Calculated properties

| compound | space group | case | method | remark | result |
|---|---|---|---|---|---|
| amorphous InGaZnO_x (In/Ga/Zn molar ratio 10/1/1) | - | In atom (bonded to 5 O; 3.31 Å from the defect) at interstitial H (charge -1; as H on metal; nearest metals In at 1.9 Å, In at 2.2 Å, In at 2.6 Å, In at 3.2 Å and In at 3.3 Å) | r2SCAN | such values missed their lab check, which had only other elements; a learned potential made the glass; usually not the lowest form at this charge | indium-115 quadrupolar coupling C_Q -270 MHz; asymmetry parameter η of the electric field gradient tensor 0.74 |
| SiHCH3 adsorbed on Ni(111) | - | - | r²SCAN+rVV10//rev-vdW-DF2 | the same calculation in rev-vdW-DF2 missed its lab check | formation energy (gas-phase references: CH4, SiH4, H2) -1.39 eV |
| the gas-phase dissociative ionization e⁻ + BFBr2 → BFBr + Br⁺ + 2 e⁻ | - | - | B2GP-PLYP-D3(BJ)//ωB97X-D3(BJ) | not checked against measurements | minimum energy thermochemically required for the reaction at 0 K 15.91 eV |
| ferroelectric TaLiO3 | - | oxygen-site nitrogen, each chemical potential set to the energy per atom of the pure element | HSE06 | not checked against measurements | formation energy with the Fermi level at midgap 4.81 eV; ground-state defect charge for EF − EV = Eg/2 -1 e; formation energy (charge +4, Fermi level at VBM) -3.74 eV; formation energy (charge -1, Fermi level at VBM) 7.55 eV |
| clean Cu(111) surface | - | reaction RuO4 → RuO3* + O* at a full inhibitor layer of pyrrole (bound by pyrrole → C4H4N* + ½ H2; 4.0 per nm²), less one molecule per cell,, 1.48 nm² periodic slab model | r²SCAN+rVV10 | not checked against measurements; a structure isn't fully relaxed | reaction energy to the adsorbed products, relative to the separated reactants -2.90 eV |
| pristine m-HfO2(001) | - | ordered monolayer of the phosphonic acid C11H25O4P (R-PO(OH)2 → RPO3H* + H*, R = 11-hydroxyundecyl, H* on a surface anion), packing density 2.53 molecules/nm², 2 per supercell | rev-vdW-DF2 | protons moved, so the layer isn't quite the equation's product; includes a rearrangement of the surface | n(gauche) for the tail bonds 0 per cell; number of adsorbate–surface bonds averaged over the molecules 4 per molecule; mean bond length between adsorbate O and surface Hf 2.25 angstrom |
| α-quartz SiO2 | P3221 | As on Si's site next to F on O's site, in its lowest form at each charge | HSE06 | it may have changed its form; not checked against measurements | ΔE_form (+2% biaxial strain, (001) plane, q = -2, EF at VBM) -226 meV |
| an adlayer of atomic Cl on Si-terminated Mo5Si3(110) | - | 1.01 nm² cell | rev-vdW-DF2 | the surface itself rearranges; at best metastable in rev-vdW-DF2 | work function for an areal density of 10.9 adsorbates per nm² 5.39 eV; q_Bader per adsorbate (average, 10.9 nm⁻²) -0.63 e |
| Co2YSi2 | I4/mmm | - | TASK | not checked against measurements | ballistic conductance per unit area across the (001) plane 0.596 ×10¹⁵ S/m²; ballistic conductance per unit area across the (100) plane 0.455 ×10¹⁵ S/m²; ballistic conductance per unit area across the (110) plane 0.448 ×10¹⁵ S/m²; ballistic conductance per unit area across the (101) plane 0.485 ×10¹⁵ S/m²; ballistic conductance per unit area across the (111) plane 0.471 ×10¹⁵ S/m²; ballistic conductance per area, mean over all planes 0.516 ×10¹⁵ S/m² |
| gas-phase negative ion formation via e⁻ + SnClI → SnCl + I⁻ | - | - | CCSD(T)//ωB97X-D3(BJ) | not checked against measurements | minimum energy thermochemically required for the reaction at 0 K -0.29 eV |
| the reaction NH3* + Cl* → NH2* + HCl* on Si-terminated C54-TiSi2(111) | - | - | rev-vdW-DF2 | this method missed its lab check | reaction barrier referenced to the separately adsorbed reactants 1.03 eV |
| amorphous InGaZnO_x (In/Ga/Zn molar ratio 1/1/4) | - | O atom (bonded to 1 In, 1 Ga and 1 Zn; 3.21 Å from the defect) at an O vacancy (charge 0; the missing O was bonded to 2 Ga and 1 Zn; nearest metals Ga at 1.4 Å, Ga at 1.6 Å, Zn at 1.7 Å, Ga at 3.1 Å and Ga at 3.5 Å) | r2SCAN | not checked against measurements; a learned potential made the glass; with the core hole its sign may differ | initial-state O 1s binding energy relative to the average for oxygen in the defect-free film -0.27 eV; change in the atom's initial-state O 1s binding energy on introducing the defect 0.04 eV |